Simulation summary

* O-site vacancy in 2:1 Ga:Zn amorphous oxide (cation atomic ratio), structure 8, 168 atoms per cell: HISS (remark: a learned potential made the glass; not checked against measurements; corrected for the glass's own relaxation) long-range migration barrier from the deepest site (charge +2) 1.76 eV
* hydrogen interstitial (H_i) in amorphous In-Ga oxide with In:Ga = 2:1, structure 8, 180 atoms per cell: HSE06 (relaxed in HSE06) (remark: a learned potential made the glass; the activation energy is too high, to judge by measurements) long-range migration barrier from the deepest site (charge +1) 1.45 eV
* interstitial hydrogen in amorphous indium gallium zinc oxide (In:Ga:Zn = 1:1:2), structure 6, 162 atoms per cell: HSE06 (relaxed in HSE06) (remark: a learned potential made the glass; the activation energy is too high, to judge by measurements) long-range migration barrier from the deepest site (charge +1) 1.32 eV
* O-site vacancy in 5:1 In:Zn amorphous oxide (cation atomic ratio), structure 6, 174 atoms per cell: HSE06 (remark: a learned potential made the glass; not checked against measurements) long-range migration barrier from the deepest site (charge +2) 1.27 eV
* O-site vacancy in 3:1 In:Ga amorphous oxide (cation atomic ratio), structure 8, 180 atoms per cell: HSE06 (remark: a learned potential made the glass; not checked against measurements; corrected for the glass's own relaxation) long-range migration barrier from the deepest site (charge +2) 1.67 eV
* interstitial H in amorphous In-Ga-Zn oxide (In:Ga:Zn = 2:1:2), 161-atom sample no. 5: HSE06 (remark: a learned potential made the glass; the activation energy is too high, to judge by measurements) long-range migration barrier from the deepest site (charge +1) 1.46 eV
* oxygen vacancy in amorphous In–Ga–Zn–O (In:Ga:Zn = 2:1:1), mean across samples: HSE06 (relaxed in HSE06) (remark: a learned potential made the glass; not checked against measurements) long-range migration barrier from the deepest site (charge +2) 1.29 eV
* hydrogen interstitial in melt-quenched amorphous InGaZnO4 (270 K/ps), structure 5, 168 atoms per cell: HSE06 (relaxed in HSE06) (remark: a learned potential made the glass; the activation energy is too high, to judge by measurements) long-range migration barrier from the deepest site (charge +1) 1.11 eV